First-principles data

We ran transition-state theory on rev-vdW-DF2//r²SCAN+rVV10 on the etch step (*O)SiF3 + ClF3(g) → *OClF2 + SiF4(g) (ClF3 breaking the last Si-O back bond; once the site has reacted with 1 HF) on α-quartz SiO2(0001) with a silanol number of 9.7 OH/nm² (all geminal) (1.44 nm² slab model) (remark: r2SCAN+rVV10 missed its lab check on barriers; a lower path may exist) and found that its log10 of the rate of crossing the barrier in s⁻¹ (from the gas at 1 Torr, per free site, 25 °C) is -14.3, its log10 of the rate of crossing the barrier in s⁻¹ (from the gas at 1 Torr, per free site, 250 °C) is -8.4, its log10 of the rate of crossing the barrier in s⁻¹ (from the gas at 1 Torr, per free site, 600 °C) is -5.0, its log10 of the rate constant of crossing the barrier in s⁻¹ (from the adsorbed state, 25 °C) is -10.4, its log10 of the rate constant of crossing the barrier in s⁻¹ (from the adsorbed state, 250 °C) is -1.5 and its log10 of the rate constant of crossing the barrier in s⁻¹ (from the adsorbed state, 600 °C) is 3.2. We ran PBEsol ΔSCF on HSE06 geometries on an O atom (bonded to 1 Ga at 1.81 Å and 2 Zn at 1.92 to 1.93 Å; 5.3 Å from the defect's centre; 0.3 Å into the amorphous InGa3Zn2O8 from the interface) at an O vacancy (charge 0; 1.1 Å into the amorphous HfO2 from the interface) in a stack of bilayer of a-HfO2 on top of a-InGa3Zn2O8 (remark: atoms' shifts narrowly missed their lab check; one small model of the interface) and found that its core-level O 1s binding-energy shift (relative to the mean line inside the amorphous InGa3Zn2O8 without the defect) is -0.81 eV, its initial-state part of the O 1s shift (relative to the mean line inside the amorphous InGa3Zn2O8 without the defect) is -0.79 eV and its final-state (screening) part of the O 1s shift (relative to the mean line inside the amorphous InGa3Zn2O8 without the defect) is -0.02 eV. We ran r²SCAN+rVV10 on a single Bi adatom at a B step (with a triangular microfacet) of Pt(111) (remark: the slab's magnetism may be an artefact) and found that its energy at the step's foot relative to the terrace is -0.505 eV. When wurtzite AlN co-doped with In (12.5% of cation sites) and La (12.5% of cation sites) (zero pressure, single Al36In6La6N48 SQS realization, uniform (no nucleation or domain walls) switching through the layered hexagonal structure) is calculated with r²SCAN+rVV10, the volume per cation site (at the transition state) is 23.51 Å³, the c/a ratio (at the transition state) is 1.334 and the calculated band gap (at the transition state) is 1.93 eV. We ran PBEsol on HSE06 geometries on a Cd(In) center in bixbyite In2O3 (charge 0, spin 1/2, on the In site with 6 O at a mean 2.19 Å, about C2 symmetry, nucleus: In with 6 O at 2.13 to 2.20 Å, 4.14 Å from the atom with the most spin, mean of 2 alike) (remark: the isotropic part lacks core polarization) and found that its isotropic ¹¹⁵In hyperfine coupling a is -25.1 MHz and its axial ¹¹⁵In hyperfine coupling b (A∥ = a + 2b) is -0.21 MHz. We ran G0W0@ωB97X-D3(BJ)//ωB97X-D3(BJ) on gaseous Mn(CF3)(CO)5 (name: pentacarbonyl(trifluoromethyl)manganese) (remark: not checked against measurements) and found that its binding energy of occupied level 13 (counted from the highest, with levels of like energy grouped) is 18.3 eV, its binding energy of occupied level 14 (counted from the highest, with levels of like energy grouped) is 18.8 eV, its binding energy of occupied level 15 (counted from the highest, with levels of like energy grouped) is 19.6 eV, its binding energy of occupied level 16 (counted from the highest, with levels of like energy grouped) is 20.7 eV, its binding energy of occupied level 17 (counted from the highest, with levels of like energy grouped) is 22.1 eV and its binding energy of occupied level 18 (counted from the highest, with levels of like energy grouped) is 35.6 eV. When Ba on Hf's site next to S on O's site in monoclinic HfO2 (P21/c) (in its lowest form at each charge) is calculated with HSE (remark: not checked against measurements), the change in formation energy at a hydrostatic volume change of -1.5% (charge +2, Fermi level at the valence band top) is 380 meV, the change in formation energy at a hydrostatic volume change of +1.5% (charge +2, Fermi level at the valence band top) is -405 meV, the change in formation energy at -2% biaxial strain in the (001) plane (charge +2, Fermi level at the valence band top) is 783 meV, the change in formation energy at +2% biaxial strain in the (001) plane (charge +2, Fermi level at the valence band top) is -912 meV, the change in formation energy at -1% strain under uniaxial stress along [100] (charge +2, Fermi level at the valence band top) is 110 meV and the change in formation energy at +1% strain under uniaxial stress along [100] (charge +2, Fermi level at the valence band top) is -122 meV. When [WO(OH)3(H2O)2](aq) + C6H8O7 ⇌ [WO(C6H6O7)(OH)(H2O)](aq) + 3 H2O (ligand, in any protonation state: citrate) is calculated with ωB97M-V/SMD//B3LYP-D4 with no outer waters (remark: not checked against measurements, and ωB97M-V/SMD's mean absolute error on binding constants is 9.3 log units), the log10 of the equilibrium constant at 25 °C is 7.7 and the standard Gibbs energy of reaction at 25 °C is -44.2 kJ/mol. We ran r²SCAN+rVV10 on the etch step (*Ge)(*GeH)2Ge• + ClF3(g) → (*Ge)(*GeH)2GeF + ClF2(g) (the dangling bond taking F from ClF3) on Ge(110) with a monolayer of H (one on each outermost Ge atom) (1.36 nm² slab model) (remark: not checked against measurements; other bonds change too) and found that its reaction energy (from the separated reactants to the adsorbed products, before desorption) is -4.82 eV. When gallium on the silicon site near the interface of SiO2 on polar-face Al0.25Ga0.75N (Al0.25Ga0.75N(000-1)/a-SiO2, N face, interface 2, 2.0 Å into a-SiO2, site coordinated by 1 N + 3 O) is calculated with HISS (remark: one site in one model; shallow levels aren't counted; a broken-symmetry spin state), the stable charge with the Fermi level at the VBM of Al0.25Ga0.75N is 1 e and the stable charge with the Fermi level at the CBM of Al0.25Ga0.75N is -1 e. When HCHO(ads) → CH2(ads) + O(ads) on acetylacetonate-covered Ru(0001) (2.5 ligands/nm²) (1.59 nm² cell, acac: acetylacetonate) is calculated with harmonic transition-state theory on rev-vdW-DF2 (remark: this method missed its lab check on clean surfaces' barriers; the barrier may be too high, as the path starts above the reactants' lowest state; any barrier to entering the layer is left out), the log10 of the reaction probability per collision from the gas (300 °C, if the layer doesn't block it) is -0.7. We ran HSE on a Mn(Al) center in CuAu-ordered Ga0.5Al0.5As (ordered structure, atoms exchanged with the bulk elements) (remark: a hybrid suits this metal reservoir poorly; not checked against measurements) and found that its formation energy with Fermi level in mid gap is 0.33 eV, its most stable charge with Fermi level in mid gap is -1 e, its formation energy with Fermi level at valence band top (charge 0) is 0.92 eV and its formation energy with Fermi level at valence band top (charge -1) is 1.25 eV. When the H adatom on W(110) (6 H adatoms per cell (10.5 nm⁻²), the most weakly bound one in its preferred site while the rest remain adsorbed) is calculated with rev-vdW-DF2, the vibrational frequency of H in the fixed host (lowest of three modes) is 725 cm⁻¹, the vibrational frequency of H in the fixed host (middle of three modes) is 868 cm⁻¹ and the vibrational frequency of H in the fixed host (highest of three modes) is 1270 cm⁻¹. We ran r²SCAN+rVV10//rev-vdW-DF2 on H2 on the Al/Co-terminated (110) surface of CoAl at an initial CH3 coverage of 7.7 nm⁻² (lateral cell area: 0.91 nm²) (remark: the same calculation in rev-vdW-DF2 missed its lab check on clean surfaces; it may split as it lands; the slab's lower magnetic state isn't used) and found that its adsorption energy (negative if bound) is -0.06 eV. When a Ti(Hf)-H(i) pair in ordered Hf0.5Zr0.5O2 (Pc, No. 7) (polar orthorhombic phase, Hf and Zr in alternate (001) planes, charge -3, spin 1, about C1 symmetry, nucleus: Ti with 7 O at 2.18 to 2.42 Å, part of the defect and with the most spin) is calculated with HSE (remark: transition-metal guests' couplings missed their lab check; much of the isotropic part may be the PAW potential's error; the orbital term is left out, and may be large), the principal ⁴⁷Ti hyperfine value (smallest in size) is 37.4 MHz, the principal ⁴⁷Ti hyperfine value (middle in size) is 42.3 MHz, the principal ⁴⁷Ti hyperfine value (largest in size) is 44.6 MHz and the core-polarization part of the isotropic ⁴⁷Ti hyperfine coupling is 51.5 MHz. We ran GGA-PBEsol on perovskite SrZrO3 with 1 In for Zr and 1 interstitial H in 8 formula units (lowest arrangement found, stress-free, space group P1, pseudocubic axes a ≤ b ≤ c) (remark: the same calculation in r2SCAN+rVV10 missed its lab check; the cell is polar, so this may be a frozen ferroelectric's response) and found that its soft-mode frequency along a is 208 cm-1, its soft-mode frequency along b is 208 cm-1, its soft-mode frequency along c is 112 cm-1, its soft-mode share of the ionic permittivity along a is 0.12, its soft-mode share of the ionic permittivity along b is 0.18 and its soft-mode share of the ionic permittivity along c is 0.19.